DFT results

At the r²SCAN level, K2Ga3 in I4/mmm shows a calculated density of 3.50 g cm⁻³, an energy above the convex hull of competing phases of -23 meV/atom and a cohesive energy Ec of 2.28 eV per atom.